Calculated properties

## MoZrTi2C4 (R3m)
r²SCAN results
formation energy from the elements: -0.8 eV per atom

## AlHf2Ge4 (P-4m2)
LDA results
density of electronic states g(E) within roughly 0.4 eV on either side of the Fermi level: 0.273 states/eV per atom

## IrCr3 (Pm-3n), Ti at the Ir position, site fraction 1/8
GGA-PBEsol results
density of electronic states g(E) within roughly 0.4 eV on either side of the Fermi level: 1.249 states/eV per atom

## VTi2CN2 (I4/mmm), (001)-oriented surface, film 12.7 angstroms in thickness
GGA-PBEsol results
density of electronic states g(E) within roughly 0.2 eV on either side of the Fermi level: 0.437 states/eV per atom

## beta1-AlCu3, Li at the Al position, site fraction 1/8
MACE-MPA-0 (machine-learned potential) results
substitution energy E_sub: 0.5 eV

## CuAg8 (P-31m)
BEEF-vdW results
remark: doubtful: it includes the strain energy of another functional's geometry
formation energy from the elements: 0.1 eV per atom

## MgCdSSe (Cm)
r²SCAN results
volume per atom: 26 A^3/atom

## ZnBeS2 (P-4m2)
HSE06 results
calculated maximum bandgap in the neighbourhood of the Fermi energy: 4.111 eV
calculated energy gap between occupied and unoccupied states: 4.111 eV